HfZr2MoN4 (Cm) was studied in r2SCAN, where its average distance between N and its 6 nearest neighbours equals 2.283 Å.